DFT results

r²SCAN+rVV10//rev-vdW-DF2 predicts that the reaction CH3C(CH2)CH2* → tmm* + H* on Al-terminated Ni2Al3(10-11) (tmm: trimethylenemethane) (remark: the same calculation in rev-vdW-DF2 missed its lab check) has an activation barrier relative to the adsorbed reactant of 0.94 eV. r²SCAN+rVV10//rev-vdW-DF2 gives the reaction HiPr-amd* → iPr-amd* + H* on Al-terminated NiAl(100) (HiPr-amd: N,N'-diisopropylacetamidine, iPr-amd: N,N'-diisopropylacetamidinate) (remark: the same calculation in rev-vdW-DF2 missed its lab check) an activation barrier relative to the adsorbed reactant of 1.16 eV and a transition-state energy referenced to the vapour-phase reactant of -1.86 eV.